Simulation summary

We ran DFT (PBEsol) on K2PdZn2Cl8 (C2/m) and found that its average distance from the Zn site to its 2 nearest neighbors is 2.176 Å.